DFT results

crystal  system  functional  remark  binding energy of the Ir 4f7/2 photoemission line (zero at the Fermi level, calibrated using one measured line) [eV]  EB(Ir 4f7/2) − EB(substrate Ir 4f7/2) [eV]
bare Ir(111) surface  surface Ir atom (bonded to 9 Ir, and to Ta of the adsorbate; 0.1 Å above the adsorbate-free surface's top heavy atom; one of 2 alike) beside the adsorbed product of the step Ta(NMe2)5 → Ta(NMe2)4* + NMe2*, adsorbed at an areal density of 0.98/nm²  RPBE ΔSCF on r2SCAN+rVV10 geometries  its lab check passed, but had no case like this; the product may have lower forms  60.28  -0.52